Q: What does DFT-r2SCAN give for a (11-20) slab of Sc<sub>2</sub>Ni<sub>12</sub>P<sub>7</sub> (No. 174) (non-spin-polarized)?
A: The surface formation energy is 1.6 J/m^2.

Task: estimate the DFT-r2SCAN result for the (013) surface of RhPt2 (Immm).
Answer: surface formation energy 1.8 J/m^2

Task: estimate the r2SCAN+rVV10 result for a (001) slab of Ca<sub>3</sub>Ni<sub>2</sub>Ga<sub>9</sub> (No. 71) (non-spin-polarized).
Answer: surface formation energy 1.2 J/m^2

Task: estimate the DFT-r2SCAN result for a (110) slab of LiNb<sub>2</sub>O<sub>5</sub> (No. 63).
Answer: surface formation energy 0.8 J/m^2

Task: estimate the DFT-r2SCAN result for a (120) slab of PdAl<sub>3</sub> (No. 11).
Answer: surface formation energy 1.0 J/m^2

Task: estimate the DFT-r2SCAN result for a (001) slab of Ba<sub>7</sub>Pb(O<sub>2</sub>)<sub>8</sub> (No. 107).
Answer: surface formation energy 0.3 J/m^2

Q: What does DFT-r2SCAN give for a (2-10) slab of Bi<sub>17</sub>ScIn<sub>6</sub>O<sub>36</sub> (No. 1)?
A: The surface formation energy is 0.4 J/m^2.

Task: estimate the DFT-r2SCAN result for a (130) slab of V<sub>20</sub>RuSi<sub>4</sub>C<sub>7</sub> (No. 35) (remark: perhaps lowered by a distortion).
Answer: surface formation energy 2.8 J/m^2

Task: estimate the DFT-r2SCAN result for a (111) slab of Zr<sub>2</sub>Zn<sub>2</sub>In (No. 127) (remark: perhaps lowered by a distortion).
Answer: surface formation energy 1.7 J/m^2

Task: estimate the DFT-r2SCAN result for a (20-1) slab of ThTa<sub>2</sub>O<sub>7</sub> (No. 12).
Answer: surface formation energy 0.9 J/m^2

Q: What does DFT-r2SCAN give for a (001) slab of ErRhP (No. 62)?
A: The surface formation energy is 1.4 J/m^2.

Q: What does DFT-r2SCAN give for a (010) slab of Ni<sub>4</sub>AlGe<sub>3</sub> (No. 8) (non-spin-polarized)?
A: The surface formation energy is 1.5 J/m^2.

Task: estimate the DFT-r2SCAN result for a (3-2-12) slab of Sr<sub>14</sub>Sn<sub>3</sub>As<sub>12</sub> (No. 146) (remark: may be polar).
Answer: surface formation energy 0.7 J/m^2

Q: What does r2SCAN+rVV10 give for a CuAg₂PTe₄(1 0 1) slab (I4̄)?
A: The surface formation energy is 0.4 J/m^2.

Task: estimate the r2SCAN+D4 result for the (001) surface of SmThPo6 (Amm2).
Answer: surface formation energy 0.1 J/m^2

Task: estimate the DFT-r2SCAN result for the (001) surface of MgRu5Ga6 (Immm).
Answer: surface formation energy 1.7 J/m^2

Q: What does DFT-r2SCAN give for a (201) slab of YIrSi (No. 198)?
A: The surface formation energy is 1.7 J/m^2.

Q: What does r2SCAN+rVV10 give for a (001) slab of NbW (No. 65)?
A: The surface formation energy is 3.2 J/m^2.

Task: estimate the DFT-r2SCAN result for the (01-15) surface of Ba9Sc2Si6O24 (R-3) (remark: perhaps lowered by a distortion).
Answer: surface formation energy 0.9 J/m^2

Q: What does DFT-r2SCAN give for a (211) slab of CaAl<sub>2</sub>S<sub>4</sub> (No. 74)?
A: The surface formation energy is 0.3 J/m^2.

Q: What does DFT-r2SCAN give for a (10-11) slab of α-MnAs?
A: The surface formation energy is 0.9 J/m^2.

Task: estimate the r2SCAN+U result for the (101) surface of Cu5O2(AsO4)2 (P-1).
Answer: surface formation energy 0.8 J/m^2

Q: What does r2SCAN+rVV10 give for the (0001) surface of Ti2InC (P63/mmc)?
A: The surface formation energy is 2.1 J/m^2.

Task: estimate the DFT-r2SCAN result for a (110) slab of Ba<sub>17</sub>Cr<sub>12</sub>RhS<sub>36</sub> (No. 1).
Answer: surface formation energy 0.6 J/m^2

Task: estimate the DFT-r2SCAN result for the (001) surface of Nb3N (Pnma).
Answer: surface formation energy 2.7 J/m^2

Q: What does DFT-r2SCAN give for the (210) surface of CdZn7S8 (F-43m)?
A: The surface formation energy is 0.9 J/m^2.

Task: estimate the DFT-r2SCAN result for a (01-18) slab of ZnGaAsS (No. 160).
Answer: surface formation energy 0.6 J/m^2

Q: What does DFT-r2SCAN give for the (010) surface of Y3Sn4 (Cmcm)?
A: The surface formation energy is 0.8 J/m^2.

Q: What does r2SCAN+D4 give for a (011) slab of Y<sub>3</sub>C (No. 71)?
A: The surface formation energy is 1.1 J/m^2.

Q: What does DFT-r2SCAN give for a (01-12) slab of CsK<sub>2</sub>ScV<sub>2</sub>O<sub>8</sub> (No. 164)?
A: The surface formation energy is 0.5 J/m^2.

Q: What does DFT-r2SCAN give for a (10-11) slab of Ca<sub>2</sub>RhZn<sub>3</sub> (No. 166)?
A: The surface formation energy is 0.8 J/m^2.

Q: What does r2SCAN+U give for a (10-14) slab of MnZrO<sub>3</sub> (No. 161) (remark: may be polar)?
A: The surface formation energy is 1.6 J/m^2.